Tl3Ac2NpTe6 in C2/m by r2SCAN+rVV10 → magnetic moment per atom 0.33 μB/atom
C2TaV in No. 166 by DFT (r2SCAN) → magnetic moment per atom 0.00 μB/atom
Br2Cl4Cs2Pu in No. 139 by r2SCAN+rVV10 → magnetic moment per atom 0.00 μB/atom
Ba8In2Si in No. 12 by DFT (r2SCAN) → magnetic moment per atom 0.18 μB/atom
Mn2NiTe4 in No. 12 by DFT (r2SCAN) → magnetic moment per atom 0.90 μB/atom
CSc2 in No. 227 by DFT (r2SCAN) → magnetic moment per atom 0.00 μB/atom
In4Rh5V in No. 123 by DFT (r2SCAN) → magnetic moment per atom 0.00 μB/atom
CoLi4O6Po in No. 5 by r2SCAN+U → magnetic moment per atom 0.00 μB/atom
AgCs2S6U2 in No. 12 by r2SCAN+rVV10 → magnetic moment per atom 0.27 μB/atom
AgCl8Fe2Sr in No. 12 by r2SCAN+U+rVV10 → magnetic moment per atom 0.00 μB/atom
MgNa2S4U in No. 10 by DFT (r2SCAN) → magnetic moment per atom 0.25 μB/atom
Fe2Rh9Zn in No. 123 by DFT (r2SCAN) → magnetic moment per atom 0.00 μB/atom
Rb2S8SnU3 in No. 160 by r2SCAN+rVV10 → magnetic moment per atom 0.43 μB/atom
EuGa2S2Se2 in No. 66 by r2SCAN+rVV10 → magnetic moment per atom 0.00 μB/atom
LiO6PtSr3 in No. 167 by DFT (r2SCAN) → magnetic moment per atom 0.09 μB/atom
CoRhZr6 in No. 139 by DFT (r2SCAN) → magnetic moment per atom 0.17 μB/atom